{"formula": "tetragonal TlCuS₂", "sg": "P4̄m2", "xc": "r²SCAN", "mass per unit volume [g/cc]": 6.183, "average nearest-neighbor distance [angstrom]": 2.376, "lattice parameter a [angstrom]": 3.992, "lattice parameter c [angstrom]": 5.596, "average distance from the Tl site to its 4 nearest neighbors [angstrom]": 2.585, "measured": "TlCuS2 (chalcopyrite, I-42d): density 6.32 g/cm³"}
{"formula": "monoclinic YBa₅N₆", "sg": "C2/m", "xc": "PBEsol", "mass per unit volume [g/cc]": 5.912, "average nearest-neighbor distance [angstrom]": 2.541, "average distance from the N site to its first coordination shell [angstrom]": 2.439}
{"formula": "monoclinic Al₃B₂As₄Sb", "sg": "Cm", "xc": "r²SCAN", "mass per unit volume [g/cc]": 4.347, "average nearest-neighbor distance [angstrom]": 2.248, "lattice parameter a [angstrom]": 20.08, "lattice parameter b [angstrom]": 3.812, "lattice parameter c [angstrom]": 5.428, "conventional unit cell angle β [°]": 105.5}
{"formula": "monoclinic Al₄N₂PAs", "sg": "Cm", "xc": "r²SCAN", "mass per unit volume [g/cc]": 3.255, "average nearest-neighbor distance [angstrom]": 2.033, "lattice parameter a [angstrom]": 13.13, "lattice parameter b [angstrom]": 3.494, "lattice parameter c [angstrom]": 6.065, "conventional unit cell angle β [°]": 117.5}
{"formula": "monoclinic NiTiSrAs₂", "sg": "C2", "xc": "r²SCAN", "mass per unit volume [g/cc]": 5.590, "average nearest-neighbor distance [angstrom]": 2.585, "lattice parameter a [angstrom]": 5.689, "lattice parameter b [angstrom]": 16.89, "lattice parameter c [angstrom]": 6.988, "conventional unit cell angle β [°]": 114.0}
{"formula": "tetragonal WTi₂P₂", "sg": "P4/mbm", "xc": "PBEsol", "mass per unit volume [g/cc]": 8.240, "average nearest-neighbor distance [angstrom]": 2.469, "lattice parameter a [angstrom]": 6.363, "lattice parameter c [angstrom]": 3.399, "average distance from the P site to its first coordination shell [angstrom]": 2.462}
{"formula": "triclinic SnAl₂ZnN₄", "sg": "P1", "xc": "HSE06", "mass per unit volume [g/cc]": 5.154, "average nearest-neighbor distance [angstrom]": 1.915, "lattice parameter a [angstrom]": 6.129, "lattice parameter b [angstrom]": 6.152, "lattice parameter c [angstrom]": 6.462}
{"formula": "orthorhombic HfNi₂Si", "sg": "Pmma", "xc": "r²SCAN", "mass per unit volume [g/cc]": 10.07, "average nearest-neighbor distance [angstrom]": 2.426, "lattice parameter a [angstrom]": 4.666, "lattice parameter b [angstrom]": 3.772, "lattice parameter c [angstrom]": 6.074, "average distance from the Hf site to its 6 nearest neighbors [angstrom]": 2.717}
{"formula": "rocksalt ScN", "case": "biaxial ε_∥ = -0.75%, (110) plane", "xc": "HSE06", "mass per unit volume [g/cc]": 4.382, "average nearest-neighbor distance [angstrom]": 2.228, "shortest N nearest-neighbour distance [angstrom]": 2.228, "maximum distance from N to its first-shell neighbors [angstrom]": 2.240, "relative change in the (110) interplanar spacing [%]": 0.331, "measured": "unstrained ScN (cubic, Fm-3m): density 4.21 g/cm³ (theoretical (fully dense) density)"}
{"formula": "tetragonal Rh₃Ru₄", "sg": "I4/mmm", "xc": "r²SCAN", "mass per unit volume [g/cc]": 12.38, "average nearest-neighbor distance [angstrom]": 2.658, "lattice parameter a [angstrom]": 2.681, "lattice parameter c [angstrom]": 26.61, "average distance from the Rh site to its 12 nearest neighbors [angstrom]": 2.696}
{"formula": "Cs2Ca2AsSb", "sg": "P4mm", "xc": "PBEsol", "mass per unit volume [g/cc]": 3.866, "average nearest-neighbor distance [angstrom]": 3.272, "lattice parameter a [angstrom]": 5.252, "lattice parameter c [angstrom]": 8.450, "average distance from the Ca site to its 4 nearest neighbors [angstrom]": 3.051}
{"formula": "tetragonal InPdCoHf", "sg": "P4/nmm", "xc": "PBEsol", "mass per unit volume [g/cc]": 12.01, "average nearest-neighbor distance [angstrom]": 2.703}
{"formula": "trigonal HfSiC₂", "sg": "P3m1", "xc": "r²SCAN", "mass per unit volume [g/cc]": 7.304, "average nearest-neighbor distance [angstrom]": 1.957, "lattice parameter a [angstrom]": 3.342, "lattice parameter c [angstrom]": 27.11, "average distance from the Hf site to its 4 nearest neighbors [angstrom]": 2.118}
{"formula": "trigonal Zn₄Mg₄Se₇Te", "sg": "P3m1", "xc": "r²SCAN", "mass per unit volume [g/cc]": 4.270, "average nearest-neighbor distance [angstrom]": 2.508, "lattice parameter a [angstrom]": 4.135, "lattice parameter c [angstrom]": 27.29, "average distance from the Mg site to its 4 nearest neighbors [angstrom]": 2.592}
{"formula": "tetragonal SnCo₂Pt₅", "sg": "I4/mmm", "xc": "r²SCAN", "mass per unit volume [g/cc]": 16.89, "average nearest-neighbor distance [angstrom]": 2.660, "lattice parameter a [angstrom]": 3.925, "lattice parameter c [angstrom]": 15.47, "average distance from the Pt site to its 12 nearest neighbors [angstrom]": 2.780}
{"formula": "MgNiSn2O6", "sg": "R3", "case": "spins alternating (10-10) planes", "xc": "r²SCAN", "mass per unit volume [g/cc]": 6.180, "average nearest-neighbor distance [angstrom]": 2.037}
{"formula": "orthorhombic AlNi₆Hf", "sg": "Amm2", "xc": "r²SCAN", "mass per unit volume [g/cc]": 9.834, "average nearest-neighbor distance [angstrom]": 2.491, "lattice parameter a [angstrom]": 7.211, "lattice parameter b [angstrom]": 5.112, "lattice parameter c [angstrom]": 15.33, "average distance from the Ni site to its 12 nearest neighbors [angstrom]": 2.554}
{"formula": "tetragonal Cu₈W", "sg": "I4/mmm", "xc": "PBEsol", "mass per unit volume [g/cc]": 10.71, "average nearest-neighbor distance [angstrom]": 2.513, "lattice parameter a [angstrom]": 7.911, "lattice parameter c [angstrom]": 3.431, "average distance from the Cu site to its 12 nearest neighbors [angstrom]": 2.566}
{"formula": "rhombohedral MoS₂", "sg": "R3̄m", "xc": "r2SCAN+D3(BJ)", "mass per unit volume [g/cc]": 5.002, "average nearest-neighbor distance [angstrom]": 2.416, "lattice parameter a [angstrom]": 3.186, "lattice parameter c [angstrom]": 18.13, "average distance from the Mo site to its 6 nearest neighbors [angstrom]": 2.416, "measured": "MoS2 (molybdenite, P63/mmc): density 5.06 g/cm³"}
{"formula": "triclinic ordered Ga₀.₃₇₅Al₀.₆₂₅N", "sg": "P1", "case": "P1 ordering, 50% unlike pairs", "xc": "r²SCAN", "mass per unit volume [g/cc]": 4.394, "average nearest-neighbor distance [angstrom]": 1.895, "lattice parameter a [angstrom]": 5.065, "lattice parameter b [angstrom]": 5.428, "lattice parameter c [angstrom]": 6.270}
{"formula": "monoclinic Cu₂GeSn₃O₆", "sg": "Cm", "xc": "HSE06", "mass per unit volume [g/cc]": 5.650, "average nearest-neighbor distance [angstrom]": 1.993, "lattice parameter a [angstrom]": 13.91, "lattice parameter b [angstrom]": 5.396, "lattice parameter c [angstrom]": 5.165, "conventional unit cell angle β [°]": 98.69}
{"formula": "orthorhombic CdPtLa₂Mg₄", "sg": "Amm2", "xc": "r²SCAN", "mass per unit volume [g/cc]": 5.653, "average nearest-neighbor distance [angstrom]": 2.862, "lattice parameter a [angstrom]": 8.165, "lattice parameter b [angstrom]": 4.618, "lattice parameter c [angstrom]": 10.63, "average distance from the Cd site to its 9 nearest neighbors [angstrom]": 3.019}
{"formula": "cubic Co₄YNaO₈", "sg": "F4̄3m", "case": "biaxial ε_∥ = -2%, (001) plane", "xc": "r²SCAN", "mass per unit volume [g/cc]": 5.446, "average nearest-neighbor distance [angstrom]": 1.946, "shortest Y nearest-neighbour distance [angstrom]": 2.097, "maximum distance from Y to its first-shell neighbors [angstrom]": 2.097, "relative change in the (001) interplanar spacing [%]": 3.141}
{"formula": "rhombohedral Pd₂S₃", "sg": "R3̄", "xc": "r²SCAN", "mass per unit volume [g/cc]": 5.536, "average nearest-neighbor distance [angstrom]": 2.426, "lattice parameter a [angstrom]": 6.137, "average distance from the S site to its 4 nearest neighbors [angstrom]": 2.446}
{"formula": "CuBr2", "sg": "I-42d", "xc": "r²SCAN", "mass per unit volume [g/cc]": 4.586, "average nearest-neighbor distance [angstrom]": 2.367, "lattice parameter a [angstrom]": 5.542, "lattice parameter c [angstrom]": 10.53, "average distance from the Cu site to its 4 nearest neighbors [angstrom]": 2.367, "measured": "CuBr2 (monoclinic, C2/m): density 4.77 g/cm³ (298 K)"}
{"formula": "tetragonal PtF₂", "sg": "P4₂/mnm", "xc": "r²SCAN", "remark": "doubtful: a missing or small moment may come from starting with too little spin, or none", "mass per unit volume [g/cc]": 9.244, "average nearest-neighbor distance [angstrom]": 2.034, "lattice parameter a [angstrom]": 4.676, "lattice parameter c [angstrom]": 3.829, "average distance from the Pt site to its 6 nearest neighbors [angstrom]": 2.211}
{"formula": "Hf2S3", "sg": "C2/m", "xc": "r²SCAN", "mass per unit volume [g/cc]": 7.664, "lattice parameter a [angstrom]": 6.191, "lattice parameter c [angstrom]": 6.268, "conventional unit cell angle β [°]": 109.2, "average distance from the Hf site to its 6 nearest neighbors [angstrom]": 2.553}
{"formula": "Ru6Zn5Sn", "sg": "Cmmm", "xc": "r²SCAN", "mass per unit volume [g/cc]": 10.36, "average nearest-neighbor distance [angstrom]": 2.583, "lattice parameter a [angstrom]": 4.297, "lattice parameter b [angstrom]": 12.89, "lattice parameter c [angstrom]": 6.087, "average distance from the Zn site to its first coordination shell [angstrom]": 2.719}
{"formula": "triclinic C₁₄N₂H₆SeO", "sg": "P1", "xc": "r2SCAN+D3(BJ)", "mass per unit volume [g/cc]": 1.983, "average nearest-neighbor distance [angstrom]": 1.238, "lattice parameter a [angstrom]": 3.825, "lattice parameter b [angstrom]": 5.987, "lattice parameter c [angstrom]": 11.41, "average distance from the O site to its 2 nearest neighbors [angstrom]": 1.381}
{"formula": "Mn4Rh4CuIr3Si4", "sg": "P-43m", "xc": "PBEsol", "mass per unit volume [g/cc]": 11.12, "average nearest-neighbor distance [angstrom]": 2.531, "lattice parameter a [angstrom]": 5.912, "average distance from the Cu site to its 8 nearest neighbors [angstrom]": 2.529}
{"formula": "hexagonal PbPtSr", "sg": "P6₃/mmc", "xc": "r²SCAN", "mass per unit volume [g/cc]": 10.16, "average nearest-neighbor distance [angstrom]": 2.991, "lattice parameter a [angstrom]": 4.809, "lattice parameter c [angstrom]": 7.991, "minimum pair distance r_min around Pb sites [angstrom]": 2.777}
{"formula": "SrAlBi2", "sg": "P4/mmm", "xc": "r²SCAN", "mass per unit volume [g/cc]": 7.473, "average nearest-neighbor distance [angstrom]": 3.452, "lattice parameter a [angstrom]": 4.969, "lattice parameter c [angstrom]": 4.793, "average distance from the Al site to its 12 nearest neighbors [angstrom]": 3.472}